First-principles data

gas-phase protolysis Al(CH3CH(CH3)O)(CH3)2 + HBr → Al(CH3CH(CH3)O)(CH3)Br + CH4 / r2SCAN-D4//ωB97X-D3(BJ) / reaction enthalpy ΔHr (298 K): -171.1 kJ/mol
gas-phase reaction ReCl5 + H2O2 → Re(OOH)Cl4 + HCl / ωB97M-V//ωB97X-D3(BJ) (remark: this method missed its lab check on transition metals' reaction enthalpies; strong spin-orbit coupling is left out) / reaction enthalpy ΔHr (298 K): -19.3 kJ/mol / ΔG of reaction at 100 °C and 1 bar: -14.1 kJ/mol / ΔG of reaction at 200 °C and 1 bar: -12.8 kJ/mol / ΔG of reaction at 300 °C and 1 bar: -11.6 kJ/mol / ΔG of reaction at 400 °C and 1 bar: -10.6 kJ/mol
the gas-phase reaction Hf(MeCp)2(CH3)2 + SiF(OH)(OSiH3)2 → Hf(OSiF(OSiH3)2)(MeCp)(CH3)2 + MeCpH, second reactant: a molecular model of a silanol beside a fluoride; surface modeled: silica; MeCpH: 1-methylcyclopentadiene / PW6B95-D3(BJ)//ωB97X-D3(BJ) (remark: not checked against measurements) / reaction enthalpy ΔHr (298 K): -11.3 kJ/mol
gas-phase abstraction Ru(EtCp)2 + F → Ru(cyclo[C(CH2CH2)CHCHCHCH])(EtCp) + HF / ωB97M-V//ωB97X-D3(BJ) (remark: this method missed its lab check on transition metals' reaction enthalpies) / reaction enthalpy ΔHr (298 K): -139.3 kJ/mol / ΔG of reaction at 100 °C and 1 bar: -149.3 kJ/mol / ΔG of reaction at 200 °C and 1 bar: -152.6 kJ/mol / ΔG of reaction at 300 °C and 1 bar: -156.0 kJ/mol / ΔG of reaction at 400 °C and 1 bar: -159.6 kJ/mol
vapor-phase conversion of NbBr5 and SiH(CH3)3 into NbHBr4 and SiBr(CH3)3 by exchange of ligands / ωB97M-V//ωB97X-D3(BJ) (remark: not checked against measurements) / reaction enthalpy ΔHr (298 K): -26.4 kJ/mol / ΔG of reaction at 100 °C and 1 bar: -31.0 kJ/mol / ΔG of reaction at 200 °C and 1 bar: -32.4 kJ/mol / ΔG of reaction at 300 °C and 1 bar: -33.8 kJ/mol / ΔG of reaction at 400 °C and 1 bar: -35.3 kJ/mol
gas-phase reaction Ru(OH)Cl(CO)3 + H2O → Ru(OH)2(CO)3 + HCl / PW6B95-D3(BJ)//ωB97X-D3(BJ) (remark: the same calculation in ωB97M-V missed its lab check on transition metals' reaction enthalpies) / reaction enthalpy ΔHr (298 K): 88.8 kJ/mol
the gas-phase ligand exchange RuOF4 + SiH2Cl2 → RuH(O)F3 + SiHCl2F / PBE0-D3(BJ)//ωB97X-D3(BJ) (remark: not checked against measurements; a species has a lower, rearranged form) / reaction enthalpy ΔHr (298 K): -173.3 kJ/mol
the gas-phase addition RuOF4 + SiH2Cl2 → Ru(SiH2ClO)ClF4 / ωB97M-V//ωB97X-D3(BJ) (remark: not checked against measurements; spin-contaminated; a species has a lower, rearranged form) / reaction enthalpy ΔHr (298 K): 18.3 kJ/mol / ΔG of reaction at 100 °C and 1 bar: 75.5 kJ/mol / ΔG of reaction at 200 °C and 1 bar: 91.0 kJ/mol / ΔG of reaction at 300 °C and 1 bar: 106.2 kJ/mol / ΔG of reaction at 400 °C and 1 bar: 121.2 kJ/mol
gas-phase reaction HfCpCl3 + Si(OH)(OSiH3)3 → Hf(OH)Cl3 + Si(OSiH3)3(cyclo[CHCHCHCHCH]), second reactant: a molecular model of a lone silanol; surface modeled: silica / ωB97M-V//ωB97X-D3(BJ) (remark: not checked against measurements) / reaction enthalpy ΔHr (298 K): 110.6 kJ/mol / ΔG of reaction at 100 °C and 1 bar: 115.6 kJ/mol / ΔG of reaction at 200 °C and 1 bar: 116.2 kJ/mol / ΔG of reaction at 300 °C and 1 bar: 116.6 kJ/mol / ΔG of reaction at 400 °C and 1 bar: 116.9 kJ/mol
protolysis of Ir(acac)(cod) by HCOOH in the gas phase, giving Ir(HCOO)(cod) and Hacac, Hacac: acetylacetone (enol), acac: acetylacetonate, cod: 1,5-cyclooctadiene / PBE0-D3(BJ)//ωB97X-D3(BJ) (remark: the same calculation in ωB97M-V missed its lab check on transition metals' reaction enthalpies) / reaction enthalpy ΔHr (298 K): 48.5 kJ/mol
Al(C2H5)3 + CF3 → Al(CH3CH)(C2H5)2 + CHF3 (abstraction, gas phase) / r2SCAN-D4//ωB97X-D3(BJ) / reaction enthalpy ΔHr (298 K): -53.9 kJ/mol
gas-phase reaction cyclo[CH2CH2CHCHCHCHCHCH] → cyclo[CH2CHCHCHCHCHCHCH] + H / optB88-vdW//PBE0-D3(BJ) / heat of reaction, ΔH, at 298 K: 228.2 kJ/mol
vapor-phase conversion of NbI5 and TiCl4 into NbClI4 and TiCl3I by exchange of ligands / r2SCAN-D4//ωB97X-D3(BJ) (remark: not checked against measurements) / reaction enthalpy ΔHr (298 K): -2.5 kJ/mol
gas-phase protolysis TaH3Cp2 + N2H4 → TaH3(NH2NH)Cp + CpH / r2SCAN-D4//ωB97X-D3(BJ) (remark: the same calculation in ωB97M-V missed its lab check on transition metals' reaction enthalpies) / reaction enthalpy ΔHr (298 K): 80.0 kJ/mol
the gas-phase ligand exchange W(CH3)3F3 + Al(CH3)3 → W(CH3)4F2 + Al(CH3)2F / CCSD(T)//ωB97X-D3(BJ) (remark: not checked against measurements) / reaction enthalpy ΔHr (298 K): -56.3 kJ/mol
gas-phase reaction Ga(CH3)I2 + HI → GaI3 + CH4 / CCSD(T)//ωB97X-D3(BJ) / reaction enthalpy ΔHr (298 K): -119.7 kJ/mol
gas-phase ligand exchange between HfI4 and Al(N(CH3)2)3 to form Hf(N(CH3)2)I3 and Al(N(CH3)2)2I / PW6B95-D3(BJ)//ωB97X-D3(BJ) (remark: not checked against measurements) / reaction enthalpy ΔHr (298 K): -24.1 kJ/mol
the gas-phase abstraction SiH(CH3)3 + F → Si(CH3)3 + HF / ωB97M-V//ωB97X-D3(BJ) / reaction enthalpy ΔHr (298 K): -160.8 kJ/mol / ΔG of reaction at 100 °C and 1 bar: -168.6 kJ/mol / ΔG of reaction at 200 °C and 1 bar: -170.6 kJ/mol / ΔG of reaction at 300 °C and 1 bar: -172.5 kJ/mol / ΔG of reaction at 400 °C and 1 bar: -174.4 kJ/mol
protonolysis reaction In(CH3)3 + CH3CH(CH3)OH → In(CH3CH(CH3)O)(CH3)2 + CH4 in the gas phase / PW6B95-D3(BJ)//ωB97X-D3(BJ) / reaction enthalpy ΔHr (298 K): -75.1 kJ/mol
the gas-phase reaction CoCp(CO)2 + SiF(OSiH3)3 → CoF(CO)2 + Si(OSiH3)3(cyclo[CHCHCHCHCH]), second reactant: a molecular model of a fluoride; surface modeled: silica / PBE0-D3(BJ)//ωB97X-D3(BJ) (remark: not checked against measurements) / reaction enthalpy ΔHr (298 K): 211.1 kJ/mol
protonolysis reaction TaBr5 + (CH3)3CNH2 → Ta((CH3)3CNH)Br4 + HBr in the gas phase / r2SCAN-D4//ωB97X-D3(BJ) (remark: the same calculation in ωB97M-V missed its lab check on transition metals' reaction enthalpies) / reaction enthalpy ΔHr (298 K): 16.7 kJ/mol
the gas-phase abstraction Ir(cod)Cp + OH → Ir(cyclo[CH2CH2CHCHCH2CHCHCH])Cp + H2O, cod: 1,5-cyclooctadiene / r2SCAN-D4//ωB97X-D3(BJ) (remark: the same calculation in ωB97M-V missed its lab check on transition metals' reaction enthalpies) / reaction enthalpy ΔHr (298 K): -117.9 kJ/mol
the gas-phase reaction Ru(C2H5)Cp(CO)2 + Si(OH)2(OSiH3)2 → Ru(OSi(OH)(OSiH3)2)Cp(CO)2 + C2H6, second reactant: a molecular model of a geminal silanol; surface modeled: silica / r2SCAN-D4//ωB97X-D3(BJ) (remark: not checked against measurements) / reaction enthalpy ΔHr (298 K): -22.8 kJ/mol
vapor-phase conversion of VOCl3 and Al(C2H5)3 into VO(C2H5)Cl2 and Al(C2H5)2Cl by exchange of ligands / r2SCAN-D4//ωB97X-D3(BJ) (remark: not checked against measurements) / reaction enthalpy ΔHr (298 K): -63.6 kJ/mol
gas-phase reaction SiH(CH3)2(NH2) + NH3 → SiH(CH3)(NH2)2 + CH4 / r2SCAN-D4//ωB97X-D3(BJ) / reaction enthalpy ΔHr (298 K): -66.8 kJ/mol
vapor-phase conversion of WOF4 and SiH(CH3)3 into WH(O)F3 and SiF(CH3)3 by exchange of ligands / CCSD(T)//ωB97X-D3(BJ) (remark: not checked against measurements) / reaction enthalpy ΔHr (298 K): -23.4 kJ/mol
gas-phase proton-transfer ligand exchange between MoO2F2 and HN(CH3)2 forming MoO2(N(CH3)2)F + HF / PW6B95-D3(BJ)//ωB97X-D3(BJ) (remark: the same calculation in ωB97M-V missed its lab check on transition metals' reaction enthalpies) / reaction enthalpy ΔHr (298 K): 12.5 kJ/mol
gas-phase reaction TaH2Cl3 + H2 → TaH3Cl2 + HCl / CCSD(T)//ωB97X-D3(BJ) (remark: the same calculation in ωB97M-V missed its lab check on transition metals' reaction enthalpies) / reaction enthalpy ΔHr (298 K): 134.3 kJ/mol
vapor-phase conversion of Sc(CH3)Br2 and Al(CH3)3 into Sc(CH3)2Br and Al(CH3)2Br by exchange of ligands / ωB97M-V//ωB97X-D3(BJ) (remark: not checked against measurements) / reaction enthalpy ΔHr (298 K): 55.6 kJ/mol / ΔG of reaction at 100 °C and 1 bar: 48.4 kJ/mol / ΔG of reaction at 200 °C and 1 bar: 46.4 kJ/mol / ΔG of reaction at 300 °C and 1 bar: 44.3 kJ/mol / ΔG of reaction at 400 °C and 1 bar: 42.1 kJ/mol
gas-phase protolysis Rh(C2H4)2Cp + CH3SH → Rh(C2H4)2(CH3S) + CpH / ωB97M-V//ωB97X-D3(BJ) (remark: this method missed its lab check on transition metals' reaction enthalpies) / reaction enthalpy ΔHr (298 K): 118.3 kJ/mol / ΔG of reaction at 100 °C and 1 bar: 115.4 kJ/mol / ΔG of reaction at 200 °C and 1 bar: 114.6 kJ/mol / ΔG of reaction at 300 °C and 1 bar: 113.9 kJ/mol / ΔG of reaction at 400 °C and 1 bar: 113.3 kJ/mol
vapor-phase conversion of WHBr4 and SiH4 into WH2Br3 and SiH3Br by exchange of ligands / PW6B95-D3(BJ)//ωB97X-D3(BJ) (remark: not checked against measurements; strong spin-orbit coupling is left out) / reaction enthalpy ΔHr (298 K): 7.2 kJ/mol
gas-phase reaction Ta(CH3O)Br4 + CH3OH → Ta(CH3O)2Br3 + HBr / r2SCAN-D4//ωB97X-D3(BJ) (remark: the same calculation in ωB97M-V missed its lab check on transition metals' reaction enthalpies) / reaction enthalpy ΔHr (298 K): -35.8 kJ/mol